Calculated properties

GeSiO4 [Cmmm], +1.5% uniaxial strain along [100], other dimensions held | DFT-PBEsol | frequency of the lowest Γ-point optical mode (negative values denote imaginary frequencies): 188.4 cm-1 | relative permittivity εr (electronic contribution, averaged over directions): 3.919
Al₃In₂N₈Sc₃ [Cm, no. 8] | DFT-PBE | electron effective mass: 0.29 m_e
AlIr [P3m1, no. 156] | DFT-PBE | density: 12.44 g cm⁻³ | mean NN distance: 2.561 angstrom | length of lattice vector a: 2.864 angstrom | c: 16.48 angstrom | mean bond length between the Ir site and its 12 nearest neighbours: 2.754 angstrom [experimental value: AlIr (Pm-3m): density 13.709 g/cm³ (X-ray)]
ordered Sc₀.₈Ga₀.₂N [I4/mmm, no. 139], at the lattice parameters of Sc₄InN₅ | DFT-PBEsol (remark: doubtful: the gap is so narrow that the bands may be crossed or inverted) | computed minimum direct energy gap: 0.148 eV
cassiterite (tin dioxide), (001)-plane biaxial strain: -1% | GW (G0W0@PBE) | computed electronic band gap: 1.93 eV [experimental value: unstrained SnO2 (rutile, P42/mnm): band gap 3.59 eV]
SeTaTe₃W [Pm, no. 6] | optB88-vdW | formation energy from the elements: -0.30 eV/atom
AlB3N3P [Imm2] | HSE06@PBE | computed minimum direct energy gap: 3.056 eV
GeNbSiTi [Pmm2, no. 25] | DFT (r2SCAN) | first-shell Nb bond distance (max.): 3.146 angstrom
Cs₂F₆FeNa [Fm3̄m, no. 225], (001)-plane biaxial strain: -4.5% | DFT (LDA) | magnetic moment per atom: 0.50 μB/atom
ferroelectric sodium nitrite, +2% strain along [010], no Poisson relaxation | PBEsol+D3 | strain-induced change in total energy: 1.128 meV per atom | uniaxial stress (tension positive): 1.332 GPa
Cd₄SSe₂Te [P3m1, no. 156], (0001)-plane biaxial strain: -0.5% | Stillinger-Weber (force field) | average volume per atom: 28.2 Å3/atom
Cd₂O₈Sn₃ [C2/m, no. 12] | HSE06@PBE | computed electronic band gap: 2.75 eV